We ran rev-vdW-DF2 with HSE06 band edges on P on Sc's site in cubic Sc2O3 (Ia-3) (on the 8a site with 6 O neighbours at a mean 2.12 Å, with the pure elements as reservoirs) (remark: not checked against measurements) and found that its formation energy (E<sub>F</sub> = E<sub>g</sub>/2) is 6.07 eV and its lowest-formation-energy charge state at midgap is 2 e.